According to HSE, rhombohedral Ge3As2Te6 (R-3m, #166) has a theoretical min. direct gap of 0.54 eV and a theoretical band gap including spin-orbit coupling of 0.29 eV.